First-principles data

Task: estimate the r2SCAN on r2SCAN+rVV10 geometries result for a freestanding (100)-oriented ZrO2 thin film 3 cation layers thick, cut from the ferroelectric orthorhombic Pca2_1 phase (bulk polarization along c, pristine surfaces) (remark: not checked against measurements; the film left that phase as it relaxed, and what it became depends on the search).
Answer: surface excess energy per unit area relative to the parent crystal, averaged over both sides 1.403 J/m², E_rel (reference: bulk monoclinic P21/c) 801.5 meV per cation and vacuum-level difference ΔE_vac between the two sides (absolute value) 0.01 eV